Simulation summary

AgBi2S3Br (space group P21/m), -1.2% uniaxial strain along [100] | HSE06 | computed bandgap energy 1.3 eV
SnGeTe2 (space group Cm) | HSE06 | computed bandgap energy 0.2 eV